Calculated properties

At the AMSET without the carriers' screening of phonons (r²SCAN's bands fitted to HSE06's, with spin-orbit coupling) level, TiSn9O20 (space group C2/m) shows an AMSET thermopower at 900 K for 10¹⁹ cm⁻³ hole doping of 458 uV/K, an inverse hole lifetime due to polar phonons in the impurity-free crystal at 900 K of 810.8 per ps and a relative contribution of polar optical phonons to hole scattering in the pure crystal at 900 K of 99 %.

According to AMSET without the carriers' screening of phonons (r²SCAN's bands fitted to HSE06's, with spin-orbit coupling), Ba11(CN2)2N6 (space group Pnn2) (temperature: 900, bands: hse06, carriers: holes, doping: 19) has an AMSET thermopower at 900 K for 10¹⁹ cm⁻³ hole doping of 542 uV/K, an AMSET power factor S²σ at optimal hole doping at 900 K of 1.3 μW/(cm K²), a maximum p-type power factor along the best axis at 900 K from AMSET of 3.8 μW/(cm K²), a thermoelectric power factor (PF) anisotropy ratio, best/worst axis, with hole doping optimized for the best axis (AMSET, T = 900 K) of 65.7 and a figure of merit zT at 900 K and optimal hole doping, using an assumed value of κl of 0.11.

According to AMSET without the carriers' screening of phonons (r²SCAN's bands fitted to HSE06's, without spin-orbit coupling), LaAgOTe (space group P4/nmm) (temperature: 900, bands: hse06, carriers: holes, doping: 19) has an AMSET thermopower at 900 K for 10¹⁹ cm⁻³ hole doping of 496 uV/K, an AMSET power factor S²σ at optimal hole doping at 900 K of 12.5 μW/(cm K²), a maximum p-type power factor along the best axis at 900 K from AMSET of 18.7 μW/(cm K²), a thermoelectric power factor (PF) anisotropy ratio, best/worst axis, with hole doping optimized for the best axis (AMSET, T = 900 K) of 35.3 and a figure of merit zT at 900 K and optimal hole doping, using an assumed value of κl of 0.75.

According to AMSET without the carriers' screening of phonons (r²SCAN's bands fitted to HSE06's, with spin-orbit coupling), wurtzite CdS (space group P63mc) (temperature: 900, bands: hse06, carriers: holes, doping: 19) has an AMSET thermopower at 900 K for 10¹⁹ cm⁻³ hole doping of 542 uV/K, an AMSET power factor S²σ at optimal hole doping at 900 K of 14.0 μW/(cm K²), a maximum p-type power factor along the best axis at 900 K from AMSET of 14.7 μW/(cm K²), a thermoelectric power factor (PF) anisotropy ratio, best/worst axis, with hole doping optimized for the best axis (AMSET, T = 900 K) of 1.1 and a figure of merit zT at 900 K and optimal hole doping, using an assumed value of κl of 0.75.

At the AMSET without the carriers' screening of phonons (r²SCAN's bands fitted to HSE06's, with spin-orbit coupling) level, CdZn2Te3 (space group Imm2) (temperature: 900, bands: hse06, carriers: holes, doping: 19) shows an AMSET thermopower at 900 K for 10¹⁹ cm⁻³ hole doping of 421 uV/K, an AMSET power factor S²σ at optimal hole doping at 900 K of 15.7 μW/(cm K²), a maximum p-type power factor along the best axis at 900 K from AMSET of 17.3 μW/(cm K²), a thermoelectric power factor (PF) anisotropy ratio, best/worst axis, with hole doping optimized for the best axis (AMSET, T = 900 K) of 1.2 and a figure of merit zT at 900 K and optimal hole doping, using an assumed value of κl of 0.85.

According to AMSET without the carriers' screening of phonons (r²SCAN's bands fitted to HSE06's, with spin-orbit coupling), CuZn2GaTe4 (space group I-42m) has an AMSET thermopower at 900 K for 10¹⁹ cm⁻³ hole doping of 408 uV/K, an inverse hole lifetime due to polar phonons in the impurity-free crystal at 900 K of 78.4 per ps and a thermoelectric power factor (PF) anisotropy ratio, best/worst axis, with hole doping optimized for the best axis (AMSET, T = 900 K) of 1.1.

According to AMSET without the carriers' screening of phonons (r²SCAN's bands fitted to HSE06's, with spin-orbit coupling), Ga2SnTe (space group I-42d) has an AMSET thermopower at 900 K for 10¹⁹ cm⁻³ hole doping of 393 uV/K, an inverse hole lifetime due to polar phonons in the impurity-free crystal at 900 K of 32.6 per ps, a relative contribution of polar optical phonons to hole scattering in the pure crystal at 900 K of 77 % and an electrical conductivity σ computed with AMSET for 10¹⁹ cm⁻³ hole doping at 900 K of 126 S/cm.

At the AMSET without the carriers' screening of phonons (r²SCAN's bands fitted to HSE06's, with spin-orbit coupling) level, SiTeS (space group P21/c) shows an AMSET thermopower at 900 K for 10¹⁹ cm⁻³ hole doping of 611 uV/K, an inverse hole lifetime due to polar phonons in the impurity-free crystal at 900 K of 262.9 per ps and a relative contribution of polar optical phonons to hole scattering in the pure crystal at 900 K of 64 %.

According to AMSET without the carriers' screening of phonons (r²SCAN's bands fitted to HSE06's, with spin-orbit coupling), Bi3ScS6 (space group P21/m) (temperature: 900, bands: hse06, carriers: holes, doping: 19) has an AMSET thermopower at 900 K for 10¹⁹ cm⁻³ hole doping of 535 uV/K, an AMSET power factor S²σ at optimal hole doping at 900 K of 4.2 μW/(cm K²), a maximum p-type power factor along the best axis at 900 K from AMSET of 7.3 μW/(cm K²), a thermoelectric power factor (PF) anisotropy ratio, best/worst axis, with hole doping optimized for the best axis (AMSET, T = 900 K) of 8.8 and a figure of merit zT at 900 K and optimal hole doping, using an assumed value of κl of 0.33.

At the AMSET without the carriers' screening of phonons (r²SCAN's bands fitted to HSE06's, without spin-orbit coupling) level, Cu2Ga2TeSe3 (space group C2) (temperature: 900, bands: hse06, carriers: holes, doping: 19) shows an AMSET thermopower at 900 K for 10¹⁹ cm⁻³ hole doping of 520 uV/K.

At the AMSET without the carriers' screening of phonons (r²SCAN's bands fitted to HSE06's, with spin-orbit coupling) level, ordered Mg0.75Zn0.25Te (space group I-42m) (temperature: 900, bands: hse06, carriers: holes, doping: 19) shows an AMSET thermopower at 900 K for 10¹⁹ cm⁻³ hole doping of 481 uV/K, an AMSET power factor S²σ at optimal hole doping at 900 K of 10.7 μW/(cm K²), a maximum p-type power factor along the best axis at 900 K from AMSET of 10.8 μW/(cm K²), a thermoelectric power factor (PF) anisotropy ratio, best/worst axis, with hole doping optimized for the best axis (AMSET, T = 900 K) of 1.0 and a figure of merit zT at 900 K and optimal hole doping, using an assumed value of κl of 0.66.

At the AMSET without the carriers' screening of phonons (r²SCAN's bands fitted to HSE06's, with spin-orbit coupling) level, ScIn3S6 (space group I41/amd) (temperature: 900, bands: hse06, carriers: holes, doping: 19) shows an AMSET thermopower at 900 K for 10¹⁹ cm⁻³ hole doping of 478 uV/K, an AMSET power factor S²σ at optimal hole doping at 900 K of 4.0 μW/(cm K²), a maximum p-type power factor along the best axis at 900 K from AMSET of 5.8 μW/(cm K²), a thermoelectric power factor (PF) anisotropy ratio, best/worst axis, with hole doping optimized for the best axis (AMSET, T = 900 K) of 15.8 and a figure of merit zT at 900 K and optimal hole doping, using an assumed value of κl of 0.33.

At the AMSET without the carriers' screening of phonons (r²SCAN's bands fitted to HSE06's, without spin-orbit coupling) level, LaAgOS (space group P4/nmm) (temperature: 900, bands: hse06, carriers: holes, doping: 19) shows an AMSET thermopower at 900 K for 10¹⁹ cm⁻³ hole doping of 498 uV/K, an AMSET power factor S²σ at optimal hole doping at 900 K of 4.4 μW/(cm K²), a maximum p-type power factor along the best axis at 900 K from AMSET of 6.0 μW/(cm K²), a thermoelectric power factor (PF) anisotropy ratio, best/worst axis, with hole doping optimized for the best axis (AMSET, T = 900 K) of 4.5 and a figure of merit zT at 900 K and optimal hole doping, using an assumed value of κl of 0.32.

According to AMSET without the carriers' screening of phonons (r²SCAN's bands fitted to HSE06's, with spin-orbit coupling), ordered Mg0.8Zn0.2Se (space group Cmc21) (temperature: 900, bands: hse06, carriers: holes, doping: 19) has an AMSET thermopower at 900 K for 10¹⁹ cm⁻³ hole doping of 500 uV/K, an AMSET power factor S²σ at optimal hole doping at 900 K of 4.3 μW/(cm K²), a maximum p-type power factor along the best axis at 900 K from AMSET of 6.6 μW/(cm K²), a thermoelectric power factor (PF) anisotropy ratio, best/worst axis, with hole doping optimized for the best axis (AMSET, T = 900 K) of 3.5 and a figure of merit zT at 900 K and optimal hole doping, using an assumed value of κl of 0.33.